formula  symmetry  functional  remark  mixing energy relative to Zr₃S₄Se₂ and Zr₃Te₄Se₂ in the Cm structure [meV per atom]
Zr₃Te₂S₂Se₂  Cm  LDA  doubtful: the cell and its end members may not have kept one structure  6.945